DFT results

We ran r2SCAN+rVV10 on LiNaGeF6 (P312, no. 149) and found that its atomic volume is 12 A^3/atom.

We ran r2SCAN+rVV10 on dolomite CaMgC2O6 (R-3, no. 148) and found that its elastic shear modulus is 49 GPa and its Young's modulus E is 127 GPa. In experiments on it, the shear modulus is 45.72 GPa (trigonal, 298 K, Hill average from measured single-crystal stiffnesses, ultrasonic pulse) and the Young's modulus is 116.6 GPa (dolomite).

When La6PrTe8 (Fm-3m) is calculated with r2SCAN+rVV10, the atomic volume is 36 A^3/atom.

When Cu2SiTe2S (Cmc21) (temperature: 300, mass of: S, mass: 79.0) is calculated with Boltzmann equation in r2SCAN, with S's mass set to 79, the directionally averaged κ_L at room temperature from the r2SCAN phonon BTE with one element's mass altered is 4.40 W/(m K), the lattice thermal conductivity along the most conductive direction at room temperature (BTE, r2SCAN, atomic mass of one element changed) is 4.59 W/(m K), the lattice thermal conductivity along the least conductive direction at room temperature (BTE, r2SCAN, one element's atomic mass modified) is 4.23 W/(m K), the lattice thermal conductivity anisotropy κ_max/κ_min at room temperature with one element's mass changed (BTE, r2SCAN) is 1.09, the isotopically pure average lattice thermal conductivity at room temperature (r2SCAN, BTE, one element's mass changed) is 4.46 W/(m K) and the mean phonon Γ/ω at room temperature (r2SCAN BTE, atomic mass of one species altered) is 1.86 %.

We ran r2SCAN on MgZnTe2 (P-4m2) and found that its lattice thermal conductivity along the most conductive direction at room temperature (BTE, r2SCAN) is 12.52 W/(m K).

We ran vdW-DF-cx on orthorhombic InS and found that its total magnetic moment per atom is 0.0 μB/atom.

We ran r2SCAN on Li3Nb3TeO12 (P1) (remark: without LO-TO splitting) and found that its highest Γ-point phonon frequency is 913 cm-1.

We ran HSE06 on ZnCu2SiTeS3 (Cm, no. 8) (temperature: 300) and found that its HSE06 BTE lattice thermal conductivity κ_L in the best-conducting direction at room temperature is 5.31 W/(m K), its average isotopically pure lattice thermal conductivity at room temperature (BTE, HSE06) is 4.75 W/(m K), its Γ_4ph/Γ_total of heat-carrying modes (300 K, BTE, HSE06) is 12.2 %, its phonon mean free path at 50% cumulative lattice thermal conductivity at room temperature (BTE, HSE06) is 118.9 nm, its BTE-calculated a-axis lattice thermal conductivity κ_L at room temperature at the HSE06 level is 5.30 W/(m K) and its HSE06 phonon thermal conductivity in the b direction at room temperature from Boltzmann transport theory is 4.25 W/(m K).